When Ag2GeS3 [Cmc21, #36] (+2.4% biaxial strain parallel to (100), zero out-of-plane strain) is calculated with DFT-r2SCAN, the average electron effective mass is 0.16 m0.
When Zn3Mg3Se4Te2 [P3m1, #156] is calculated with AM05, the average electron effective mass is 0.15 m0.
We ran MS1 on TaRb3Te4 [I-43m, #217] (ε_biax = +2.4% in the (001) plane) and found that its average electron effective mass is 0.88 m0.
When C9H3Cl2NO2S [C2/c, #15] is calculated with HSE12, the average electron effective mass is 4.71 m0.
We ran DFT (LDA) on AlIn4P4Sb [Imm2, #44] (remark: doubtful: the gap is so narrow that the bands may be inverted) and found that its average electron effective mass is 0.04 m0.
We ran DFT-PBEsol on Yb2CN2Cl2 [C2/m, #12] and found that its average electron effective mass is 1.00 m0.
When SrSbS4 [P-1] (+3% biaxial strain in the (001) plane) is calculated with DFT-r2SCAN, the average electron effective mass is 0.53 m0.
When Sn4HfSe10 [P-3m1, #164] is calculated with rev-vdW-DF2, the average electron effective mass is 0.39 m0.